compound, space group, method, net magnetic moment [μB/atom]
MnNbTi, I4mm, r²SCAN, 0.0
NpBi2Na3S6, C2/m, r²SCAN, 0.0
MgMn2AuN, P4/mmm, r²SCAN, 0.0
Cr2NiK2Se6, C2/m, r²SCAN, 0.0
CuCaBaS3, C2/m, r²SCAN, 0.0
HgCs6Br5, C2/m, r²SCAN+rVV10, 0.0
Sn3FeNa3S8, R-3m, r²SCAN, 0.0
Li6GdB3O9, P21/c, r²SCAN, 0.0
Sr2La3Sn4, P21/c, r²SCAN, 0.1
IrTlF6, R-3m, r²SCAN, 0.0
Cr2BiBaO8, C2/m, r²SCAN+U, 0.1
AuV6Ge, Pm-3, r²SCAN, 0.0
CrZr6Sb2, P-62m, r²SCAN, 0.0
AuCo2La6, Immm, r²SCAN, 0.0
CrLa4OSe6, Pmn21, r²SCAN, 0.0
ordered W0.5Mo0.5Cr, P4/mmm, r²SCAN, 0.1